a-SiO$_2$ slab with 4.1 surface OH per nm², MoO2Cl2 adsorbed on a full inhibitor layer of pinacolborane (bound by HBpin + H* → BC6H12O2* + H2; 2.8 per nm²), 1.45 nm² of surface per supercell
functional: r2SCAN+rVV10
remark: not checked against measurements; one patch of a glass that a learned potential made; the reference layer relaxed to a lower form; the slab has a lower form
molecular adsorption energy (negative if bound): -0.47 eV